Task: estimate the PBEsol+DMFT result for an Al-for-Ni substitution (site 5 of 6) in Co5Pt3Ni6 (space group P3m1) (16.7% Al doping).
Answer: maximum long-time d-shell magnetic moment in the paramagnetic phase 1.362 μ_B and maximum equal-time d-shell moment 1.808 μ_B

Q: What does PBEsol+DMFT give for an In-for-Ru substitution in Ru2Al3 (space group I4/mmm) (1 of 10 replaced)?
A: The maximum long-time d-shell magnetic moment in the paramagnetic phase is 0.075 μ_B and the maximum equal-time d-shell moment is 1.384 μ_B.